HSE06 hybrid DFT run on luzonite Ga₀.₇₅Al₀.₂₅As finished: theoretical electronic band gap = 1.66 eV; vs measured: Ga0.75Al0.25As (alloy, F-43m): band gap 1.81 eV (film, 300 K, direct, reflectivity)
r²SCAN+rVV10 run on Y₂ZrGeSe₆ [P2₁/m], without spin polarization finished: theoretical E_g (direct) = 0.32 eV
r2SCAN meta-GGA run on V3In2Sn5 [P-1] finished: average volume per atom = 22.1 Å³ per atom
r²SCAN+U run on FePO₄ [P1̄] finished: ρ = 3.34 g/cc, E_compound − E_competing phases = 284 meV atom⁻¹; vs measured: FePO4 (α, trigonal, P3121): density 3.02 g/cm³
r²SCAN+DMFT at 600 K with a fixed double counting, paramagnetic run on phi-Mn₃Al₁₀, double counting: fixed, bands: r2scan, kelvin: 600 finished: DMFT bandgap E_g in the PM phase = 0.0 eV, DMFT local moment m_loc on long timescales = 0.87 Bohr magnetons, largest unscreened (instantaneous) local moment along one axis within DMFT = 2.06 Bohr magnetons
r2SCAN meta-GGA run on Ca3ZrO5 [Pnma] finished: ρ = 3.81 g/cc, E_compound − E_competing phases = 99 meV atom⁻¹, cohesion energy = 6.24 eV/atom
vdW-DF-cx run on Ge₆AsTe₆Br₃ [R3m] finished: theoretical electronic band gap = 0.60 eV
r2SCAN meta-GGA run on LiCaP [Pnma] finished: E_f = -1.20 eV/atom
r2SCAN meta-GGA run on Ti₂NbAl₂ [Cmmm] finished: net magnetization = 0.00 μB per atom
r2SCAN meta-GGA run on TaSbAs [C2/m] finished: K_0 = 118 GPa
r2SCAN meta-GGA run on La₃Au₅Si₂ [P4/mmm] finished: theoretical electronic band gap = 0.00 eV
r2SCAN meta-GGA run on In₃O₄ [Fd3̄m] finished: ρ = 6.82 g/cc, E_compound − E_competing phases = 117 meV atom⁻¹, cohesion energy = 4.30 eV/atom, density of states at the Fermi level = 0.19 per eV per atom